Calculated properties

[r²SCAN ΔSCF on r²SCAN+rVV10 geometries] hydroxylated m-HfO2(-111) termination (per nm²: 2.3 terminal OH, 2.3 μ-OH, 2.3 H2O), Zr atom (in C9H17N2Zr; bonded to 2 N and 5 C, and to 2 O of the surface) of the adsorbed product of the step O-H* + ZrCp(NMe2)3 → O-Zr(C5H5)(NMe2)2* + HNMe2, 0.76 nm⁻² coverage (remark: not checked against measurements; the product may have lower forms; less sure for a transition metal in a compound): Zr 3d5/2 core-level shift (CLS) vs. gas-phase CpZr(NMe2)3 Zr bonded to 3 N and 5 C = 0.03 eV, initial-state part of the Zr 3d5/2 shift (relative to Zr bonded to 3 N and 5 C in gaseous ZrCp(NMe2)3) = 0.81 eV, final-state (screening) part of the Zr 3d5/2 shift (relative to Zr bonded to 3 N and 5 C in gaseous ZrCp(NMe2)3) = -0.78 eV
[LAK on r²SCAN geometries] amorphous Ga-Zn oxide (Ga:Zn = 1:5), O atom (bonded to 4 Zn; 3.96 Å from the defect) at an O vacancy holding one H (charge +1; as H on metal; the missing O was bonded to 4 Zn; nearest metals Zn at 1.6 Å, Zn at 2.0 Å, Zn at 2.1 Å, Zn at 2.9 Å and Zn at 3.5 Å) (remark: such values missed their lab check; a learned potential made the glass): ¹⁷O quadrupolar coupling constant C_Q = -2.40 MHz
[HSE06-D3(BJ)//r²SCAN+rVV10] (2×2) reconstruction of clean GaAs(111)A, reaction H2S(g) → SH* + H* (dissociative adsorption; SH goes to the Ga atom and H to the As atom) at two bonded surface atoms (bare Ga and bare As), periodic surface cell, 1.66 nm² (remark: r2SCAN+rVV10 missed its lab check on barriers): Ea (relative to the adsorbed state) = 0.71 eV, apparent activation energy (TS relative to the separated reactants) = 0.21 eV, reverse activation barrier Ea(rev) = 0.94 eV
[ωB97M-V//r²SCAN+rVV10] fluorinated β-phase Ga2O3(010) with 11.6 F per square nanometre, ligand transfer F* + AlCl(CH3)2 → CH3* + AlFCl(CH3), which hands CH3 to a top Ga atom (originally bonded to 3 F and 2 O; already with 2 CH3 in place of as many F; already 2.8 Å from its original site), 1.37 nm^2 surface supercell (remark: not checked against measurements; the surface is metastable, as it has a lower form): ΔE_ads before reaction (negative if bound) = -2.01 eV
[ωB97M-V//ωB97X-D3(BJ)] gas-phase dissociation SbMe2(OiPr)⁻ → SbMe2 + OiPr⁻ (remark: not checked against measurements; the ion is at best metastable): E_diss at 0 K = 1.05 eV
[ωB97M-V/SMD//B3LYP-D4 with no outer waters] aqueous conversion of [Ta(C4H3O6)(OH)4]²⁻ (distorted octahedral, singlet, ligand bound by 1 alcohol O and 1 carboxyl O, protonated at alcohol O) to [TaO(C4H3O6)(OH)2]²⁻ (octahedral, singlet, ligand bound by 1 alcohol O and 2 carboxyl O, protonated at alcohol O), balanced by liquid water; ligand, in any protonation state: L-tartrate (remark: not checked against measurements): standard Gibbs energy change (ΔG°, 25 °C) = -9.4 kJ/mol
[RPBE//r²SCAN+rVV10] α-cristobalite SiO2(101) slab with 4.9 single Si–OH groups per square nanometer of surface, reaction O-AlH2(NMe3)* + H2O → O-AlH(OH)(NMe3)* + H2 (co-reactant's ligand exchange; following O-H* + AlH3(NMe3) → O-AlH2(NMe3)* + H2; the grafted Al is bonded to one O of the surface), slab area 1.63 nm² per cell (remark: r2SCAN+rVV10 missed its lab check on barriers; a higher saddle may lie on the way): forward barrier from the adsorbed state = 0.72 eV, ΔE‡ relative to separated reactants = 0.32 eV, reverse barrier from the adsorbed products = 1.48 eV
[harmonic transition-state theory on RPBE//rev-vdW-DF2] elementary step Ir(acac)(CO)2* → Ir(CH3C(O)CC(CH3)O)(CO)2* + H* on O-precovered Ir(111) (7.4 O/nm²), 1.61 nm² cell, acac: acetylacetonate (remark: the barrier may be far too high, as the path may not begin at the reactant's lowest pose; may be too fast, as any rise to the separated fragments isn't counted; the reactant is unbound in this method, so this means little): log10(kf/s⁻¹) at 200 °C = -9.7, log10(kf/s⁻¹) at 300 °C = -5.8, log10(kf/s⁻¹) at 400 °C = -3.1
[HISS] monoclinic ZrO2, N incorporated on the O sublattice (N_O), O site surrounded by 3 Zr atoms averaging 2.09 Å away, m_tot(q = +2) = 1 μB, m_tot(q = +1) = 0 μB, q = +2 not in its ground-state configuration (remark: one charge is never the lowest (negative U); the host also self-traps holes; such barriers missed their lab check, and real ones can be far lower): classical activation energy for hole capture at charge +1, from the CC diagram = 0.12 eV, Marcus activation energy for hole capture by the defect in charge state +1 = 0.11 eV
[PBEsol ΔSCF on r²SCAN+rVV10 geometries] clean NiSi(010) (Pnma setting, b the shortest axis), N atom (bonded to 2 C and Hf) of intact adsorbed Hf(NEtMe)4, 0.44 nm⁻² coverage (remark: its lab check passed, but had no case like this; the thin slab distorts; the surface is metastable, as it has a lower form; a charge-transfer final state, so the main line may lie higher): BE(N 1s) relative to the Fermi edge with single-line experimental calibration = 398.75 eV
[rev-vdW-DF2] subsurface interstitial C under the Al-terminated γ-TiAl(110) surface, indices of the four-atom cell, 1.5 C atoms/nm², most stable site 2.15 to 5 Å deep: maximum host-atom displacement = 0.13 angstrom, host deformation energy = 0.18 eV
[HSE06 hybrid DFT] wurtzite ZnO with Al on 4.17% of the cation sites and compensating vacancies on 2.08% of the cation sites, stress-free, one quasi-random Zn45Al2O48 cell (remark: not checked against measurements): ε⊥(0) relative to c at fixed strain = 8.14, ε33^S (static) = 8.99